First-principles data

DFT-PBE predicts that RhCuAl4 (P4/mmm, tetragonal) has a density of states within about 0.2 eV of the Fermi level of 0.472 states/eV per atom.

DFT-PBEsol gives VWO5 (I4mm) (at 1.5 GPa) a density of states within about 0.2 eV of the Fermi level of 0.307 states/eV per atom.

LDA+U predicts that CeZnCuO4 (I4mm, tetragonal) has a density of states within about 0.2 eV of the Fermi level of 0.158 states/eV per atom.

DFT (r2SCAN) gives HfTaCN (P3m1, trigonal) (on the lattice of HfWCN) a density of states within about 0.2 eV of the Fermi level of 0.597 states/eV per atom and a mean Fermi velocity of 3.350 10⁵ m/s.

DFT (LDA) gives Ga2AsBi (P-4m2) (at 1.5 GPa) a density of states within about 0.2 eV of the Fermi level of 0.393 states/eV per atom and a mean Fermi velocity of 10.57 10⁵ m/s.

DFT-PBEsol predicts that NdFeNi4 (P-6m2, hexagonal) (-2.4% uniaxial strain along [0001]) has a density of states within about 0.2 eV of the Fermi level of 2.302 states/eV per atom, a spin polarisation near the Fermi level of 33.78 %, a largest spin moment on one atom of 2.843 μB, an energy relative to the unstrained cell of -13.11 meV/atom and a uniaxial stress, positive in tension of -5.691 GPa.

DFT-PBEsol gives TaTiSi4 (Amm2, orthorhombic) a density of states within about 0.2 eV of the Fermi level of 0.433 states/eV per atom.

DFT-PBE predicts that PtSe (Fm-3m, cubic) has a density of states within about 0.2 eV of the Fermi level of 0.506 states/eV per atom, a mean Fermi velocity of 11.15 10⁵ m/s, a shear modulus (Hill average) of 33.10 GPa, a Young's modulus (Hill average) of 91.57 GPa, an elastic constant C11 of 261.7 GPa and an elastic constant C12 of 65.65 GPa.

rSCAN gives W2RuPt (Pmm2, orthorhombic) a density of states within about 0.2 eV of the Fermi level of 0.747 states/eV per atom and a mean Fermi velocity of 4.379 10⁵ m/s.

DFT-PBE predicts that Mo2FeB2 (P4/mbm, tetragonal) (+2% uniaxial strain along [100], other dimensions held) has a density of states within about 0.2 eV of the Fermi level of 0.543 states/eV per atom, a spin polarisation near the Fermi level of -24.88 % and a largest spin moment on one atom of 1.735 μB.

rev-vdW-DF2 predicts that Pb4SiC3 (P3m1, trigonal) has a density of states within about 0.2 eV of the Fermi level of 0.327 states/eV per atom.

DFT-PBE gives Au5Ag2 (R-3m, rhombohedral) (-1.5% biaxial strain in the (0001) plane) a density of states within about 0.2 eV of the Fermi level of 0.277 states/eV per atom, an energy relative to the unstrained cell of 5.561 meV/atom and a mean in-plane stress, positive in tension of -3.478 GPa.

DFT-PBE gives Ag3Cu3Sn2 (Pm, monoclinic) (+3% uniaxial strain along [100]) (remark: doubtful: the k-mesh, or the interpolation on it, may be too coarse) a density of states within about 0.2 eV of the Fermi level of 0.277 states/eV per atom.

DFT (r2SCAN) predicts that CsCl-type CoAl (+0.75% uniaxial strain along [001]) has a density of states within about 0.2 eV of the Fermi level of 0.353 states/eV per atom.

DFT-PBE predicts that CuVOTe (P4/nmm) (+0.5% biaxial strain in the (001) plane) has a density of states within about 0.2 eV of the Fermi level of 0.483 states/eV per atom, a spin polarisation near the Fermi level of 75.95 % and a largest spin moment on one atom of 1.948 μB.

DFT (r2SCAN) predicts that NbTi2Al6 (C222) has a density of states within about 0.2 eV of the Fermi level of 0.975 states/eV per atom.

DFT-PBE gives CuFeF4 (Cmmm) (remark: doubtful) a density of states within about 0.2 eV of the Fermi level of 0.626 states/eV per atom and a spin polarisation near the Fermi level of -99.43 %.

DFT-PBE predicts that NaSn2As2 (R-3m, rhombohedral) (at 2 GPa) has a density of states within about 0.2 eV of the Fermi level of 0.331 states/eV per atom.

LAK predicts that ordered PtGe0.25Si0.75 (Pm, monoclinic) has a density of states within about 0.2 eV of the Fermi level of 0.212 states/eV per atom.

DFT (r2SCAN) predicts that NbMoSe3Te (P3m1, trigonal) (-0.8% biaxial strain in the (0001) plane) has a density of states within about 0.2 eV of the Fermi level of 0.664 states/eV per atom.

DFT-PBEsol predicts that C15 ZrV2 (Fd-3m, cubic) has a density of states within about 0.2 eV of the Fermi level of 1.854 states/eV per atom.

DFT-PBE gives NbW (P4/nmm, tetragonal) a density of states within about 0.2 eV of the Fermi level of 0.656 states/eV per atom.

PBE+D3(BJ) gives Ca2CdSb (Amm2) a density of states within about 0.2 eV of the Fermi level of 0.286 states/eV per atom and a mean Fermi velocity of 4.843 10⁵ m/s.

DFT (r2SCAN) gives FeNiB2 (Pmc21, orthorhombic) (remark: doubtful) a density of states within about 0.2 eV of the Fermi level of 0.208 states/eV per atom.